First-principles data

HSE12 gives Hf2Co2Zn (Immm) a computed VBM–CBM gap of 0.00 eV.
PBEsol predicts that the (100) surface of Cd2HgS2Te (Imm2) (12.9 Å film) has a conduction band minimum below the vacuum level of 4.43 eV.
PBEsol gives MgZn2S2Te (100) (Imm2) (slab thickness = 10.0 Å) a surface energy per unit area of 0.35 J m-2.
r2SCAN+SOC predicts that a neutral Mg-on-Pd antisite (Mg_Pd) (next to 2 Mg, 8 Pd and 2 W) in MgWPd6 (P4/mmm) (cell size N_atoms = 32) has a density of states within about 0.4 eV of the Fermi energy of 0.512 states/eV per atom.
HSE06 predicts that Ag2HgGeSe4 (100) (I-42m) (slab thickness = 8.8 Å) has a computed minimum direct band gap of 1.098 eV.
r²SCAN gives Sc3Pd2Zn3 (P-62m) a cell parameter a of 6.948 angstrom and a length of lattice vector c of 3.440 angstrom.
rVV10 predicts that a neutral vacant Ga site (Va_Ga) (site 2 of 3) in InGa3Te3S (P3m1) (cell size N_atoms = 32) has a mean outward displacement of first-shell atoms from the defect site of -0.524 angstrom and a max. displacement of host atoms of 1.242 angstrom.
HSE06 gives ordered Cs0.2Rb0.8Br (110) (I4/mmm) (slab thickness = 13.9 Å) an average distance from each atom to its closest neighbor of 3.469 angstrom, a height difference between the highest and lowest nuclei in the film of 10.99 angstrom and a shortest interatomic distance of 3.436 angstrom.
PBEsol gives a neutral vacant Pd site (Va_Pd) (site 2 of 5) in Y3TaPd12 (P4/mmm) (cell size N_atoms = 32) a density of states within about 0.4 eV of the Fermi energy of 0.299 states/eV per atom.
HSE06 predicts that Ba3SiGe2O9 (R-3m) has a volume per atom of 12.7 Å³/atom.
vdW-DF3-opt1 gives a 2D sheet of Sc2CF2 (P-3m1) (thickness 1 layer) an enthalpy of formation of -2.57 eV per atom.
PET-MAD-S 1.6+D3(BJ) (machine-learned potential) predicts that a neutral S vacancy (site 4 of 8) in HfSnS4 (P3m1) (48-atom cell, from the pure elements) has a formation energy E_f of 2.18 eV.
r2SCAN+D3(BJ) gives a sheet of ZrSn4S10 (C2/m) (1 layer) an average distance from each atom to its closest neighbor of 2.564 angstrom, a vertical distance between the top and bottom atoms of 3.005 angstrom, a cell parameter a of 3.663 angstrom and a b lattice parameter of 31.80 angstrom.
rVV10 predicts that an In-on-Sn substitution (In_Sn) in HfTaSn2S8 (C2/m) (sublattice concentration 1/4) has a density of states within about 0.4 eV of the Fermi energy of 0.369 states/eV per atom.
r2SCAN+D3(BJ) gives BaSn3O4 (P-62c) an εs of 12.8.
r²SCAN gives CaMgZn2Al (I-4m2) a cell parameter a of 4.258 angstrom and a length of lattice vector c of 11.35 angstrom.
PET-OMat-S (machine-learned potential) gives AgCu2Al2 (101) (P4/mbm) (slab thickness = 10.3 Å) a surface energy per unit area of 1.08 J m-2.
HSE06 gives Ir4PtAl5 (110) (P4/mmm) (slab thickness = 6.2 Å) a computed VBM–CBM gap of 0.00 eV.
PBEsol predicts that the (100) surface of orthorhombic YFeO3 (Pnma) (11.1 Å film) has a surface energy per unit area of 1.12 J m-2.
r2SCAN+rVV10 predicts that ScTiCu4Al2 (P4/mmm) has a density of states within about 0.4 eV of the Fermi energy of 0.296 states/eV per atom.
PBEsol predicts that Cd substituting for Tl (site 2 of 2) in SrTl2SnCl6 (R3) (1 in 8) has a cell parameter a of 7.637 angstrom, a length of lattice vector c of 18.95 angstrom, a doped-site bond distance d_avg, averaged over the 6 nearest neighbours of 2.999 angstrom and a volumetric strain based on volume per atom of -1.033 %.
SevenNet-l3i5 (machine-learned potential) predicts that a neutral vacant O site (Va_O) (next to 3 Cu and 1 Mg) in MgCu2O4 (Imma) (28-atom cell, μi = μi(pure element)) has a formation energy E_f of 0.02 eV.
r²SCAN gives Fe substituting for Pd (site 3 of 4) in Pd9NiIn2 (P4/mmm) (1 in 18) (remark: doubtful: it includes the strain energy of another functional's geometry) a ΔE_sub of 0.67 eV.
HSE06+D3 predicts that YSI (Pmmn) has a cell parameter a of 4.173 angstrom, a b lattice parameter of 5.316 angstrom, a length of lattice vector c of 9.475 angstrom, a density of 3.917 g/cm^3, an average distance from each atom to its closest neighbor of 2.813 angstrom and a mean interlayer spacing ⟨d⟩ of 9.476 angstrom. Experimentally, YSI (hexagonal) has a density of 4.03 g/cm³ (X-ray density).
MACE-MPA-0 (machine-learned potential) gives CoNi2 (Immm) an enthalpy of formation of 0.00 eV per atom.
AM05 gives Ag substituting for Ru (site 3 of 3) in MgY6Ru5 (C2/m) (1 in 10) a density of states within about 0.4 eV of the Fermi energy of 0.579 states/eV per atom.
HISS predicts that Cs2Sb (010) (Pnma) (slab thickness = 9.5 Å) (remark: doubtful: it includes the strain energy of another functional's geometry) has a surface energy per unit area of 0.23 J m-2.
r²SCAN gives VWPt6 (P-6m2) a cell parameter a of 5.492 angstrom and a length of lattice vector c of 4.587 angstrom.
BEEF-vdW predicts that Ta substituting for Ir in NbIr3 (Pm-3m) (1 in 24) (remark: doubtful: it includes the strain energy of another functional's geometry) has a ΔE_sub of 0.55 eV.
HSE06 predicts that Co3NiPt4 (P1) has a density of states within about 0.4 eV of the Fermi energy of 0.289 states/eV per atom, a spin polarization near the Fermi level of -18.32 % and a maximum local spin moment of 2.296 μB.
vdW-DF-cx gives the (100) surface of BaZnTiSe4 (P4/nbm) (8.1 Å film) a computed VBM–CBM gap of 1.81 eV.
HSEsol gives InGeTe3 (R-3) a computed VBM–CBM gap of 1.14 eV.